Simulation summary

Th₆Pd₁₆In₇ (space group Fm-3m) / DFT (r2SCAN) / net spin moment 0.00 Bohr magnetons per atom
K₄Li₂CaSiAs₄ (space group I-42m) / r²SCAN+rVV10 / V/N 25.9 Å³ per atom
TaNbV16N18 (space group P-6m2) / DFT (r2SCAN) / ΔH_f -1.34 eV/atom
GeSbO₃(AsO₄) (space group P-1) / r²SCAN+rVV10 / electron effective mass 0.45 m0